Calculated properties

* Al_Si + H near the 4H-SiC/SiO2 interface (polar faces), 3.2 Å into the 4H-SiC from interface 1, the Si face, (0001), of 4H-SiC against SiO2: DFT-HSE06 (remark: one site in one model; shallow levels aren't counted) energetically favoured defect charge q throughout the energy gap of 4H-SiC 0.00 e